Pd2CuIn (space group #139) was studied in vdW-DF3-opt1 (remark: doubtful: it includes the strain energy of another functional's geometry), where its enthalpy of formation equals -0.4 eV/atom.
LaFe2C2 (space group #70) was studied in PBEsol, where its enthalpy of formation equals -0.3 eV/atom.
Within PET-OMAD-S+D3(BJ) (machine-learned potential), Cu4Cd2SnSiS2Se6 (space group #8) is found to have an enthalpy of formation of -0.3 eV/atom.
Sc4Ni5Zn (space group #123) was studied in PET-OMat-S (machine-learned potential), where its enthalpy of formation equals -0.5 eV/atom.
Sc5GeSe3S2 (space group #8) was studied in LDA (remark: doubtful: it includes the strain energy of another functional's geometry), where its enthalpy of formation equals -1.8 eV/atom.
Hf4RuRh3 (space group #139) was studied in r2SCAN, where its enthalpy of formation equals -0.9 eV/atom.
Within SevenNet-l3i5+D3(BJ) (machine-learned potential), Sr3Sn2GeF18 (space group #155) is found to have an enthalpy of formation of -3.1 eV/atom.
In3Al2As4Sb (space group #44) was studied in WC (remark: doubtful: it includes the strain energy of another functional's geometry), where its enthalpy of formation equals -0.3 eV/atom.
Within PBEsol+D3, Ba5Bi2O2 (space group C2/m) (remark: doubtful: it includes the strain energy of another functional's geometry) is found to have an enthalpy of formation of -1.8 eV/atom.
Mo3Si4Ge2 (space group #5) was studied in MACE-MPA-0 (machine-learned potential), where its enthalpy of formation equals -0.3 eV/atom.
Within optB88-vdW, NbVO5 (space group #62) (remark: doubtful: it includes the strain energy of another functional's geometry) is found to have an enthalpy of formation of -2.8 eV/atom.
Within HSE06, YBiV2O8 (space group #119) is found to have an enthalpy of formation of -2.6 eV/atom.
Within N12, Mg3CdPt6Si2 (space group #160) (remark: doubtful: it includes the strain energy of another functional's geometry) is found to have an enthalpy of formation of -0.7 eV/atom.
CoPt2Cu (space group R3m) was studied in r2SCAN, where its enthalpy of formation equals 0.0 eV/atom.
Within PET-MAD-S 1.6 (machine-learned potential), Cd3ZnS3Te (space group Pm) is found to have an enthalpy of formation of -0.8 eV/atom.
Ga5Sb2AsSe3 (space group #25) was studied in PBEsol, where its enthalpy of formation equals -0.3 eV/atom.
Within r2SCAN, SrHSBr (space group #186) is found to have an enthalpy of formation of -1.6 eV/atom.
PbRuO3 (space group #186) was studied in PBEsol, where its enthalpy of formation equals -1.0 eV/atom.
Within PBEsol, Cs5H4Br (space group #12) is found to have an enthalpy of formation of -0.5 eV/atom.
Within PBEsol+D3(BJ), Ba2Zn (space group #140) (remark: doubtful: it includes the strain energy of another functional's geometry) is found to have an enthalpy of formation of 0.0 eV/atom.
Within MACE-MPA-0 (machine-learned potential), Co2Pd2PtMn4 (space group #12) is found to have an enthalpy of formation of -0.1 eV/atom.
Sr2As3P3 (space group #8) was studied in LAK, where its enthalpy of formation equals -0.7 eV/atom.
Within r2SCAN, Cu2ZnGeTe2Se2 (space group #42) is found to have an enthalpy of formation of -0.3 eV/atom.
Te4As3PS2 (space group #8) was studied in LDA, where its enthalpy of formation equals -0.1 eV/atom.
MnNi4Si6 (space group #121) was studied in HSE06 (remark: doubtful: it includes the strain energy of another functional's geometry), where its enthalpy of formation equals -0.3 eV/atom.
Within HSE06, Ca3PbH2 (space group Cmcm) (remark: doubtful: it includes the strain energy of another functional's geometry) is found to have an enthalpy of formation of -0.7 eV/atom.
BaPd2Ge (space group #194) was studied in r²SCAN+D3(BJ)+SOC (remark: doubtful: it includes the strain energy of another functional's geometry), where its enthalpy of formation equals -0.7 eV/atom.
Within PET-OMat-S (machine-learned potential), Mg3Sc4Rh (space group P4/mmm) is found to have an enthalpy of formation of -0.3 eV/atom.
Within r²SCAN+rVV10, ScNi8P2 (space group #12) is found to have an enthalpy of formation of -0.5 eV/atom.
A free-standing 2D crystal of TaMo3ReS10 (space group #8) (1-layer) was studied in PET-MAD-S 1.6+D3(BJ) (machine-learned potential), where its enthalpy of formation equals -0.9 eV/atom.
Within SevenNet-0 (machine-learned potential), Sr2Au2Al (space group #43) is found to have an enthalpy of formation of -0.7 eV/atom.
Within r²SCAN+rVV10, CoInSn (space group #127) is found to have an enthalpy of formation of 0.0 eV/atom.